r²SCAN gives CaSi2 on AlGaN2(0001) an interface energy per unit area of 0.85 J m⁻².
r2SCAN+rVV10 gives Pnma NiGe(001)/Fm-3m YSb(100) a W_sep of 1.20 J m⁻², a shortest film–substrate distance of 2.59 angstrom and a Φ(film) − Φ(substrate) of 0.45 eV.
r2SCAN+rVV10 gives Fd-3m C(100)/Fm-3m VN(100) (remark: carriers leaked into the film; this method missed its lab check) a film's static dielectric constant along the surface normal of 5.82.
r²SCAN gives a Mg3Zn/a-ZrO2 stack (remark: a learned potential made the glass) a vacuum work function of the separated metal slab of 3.532 eV.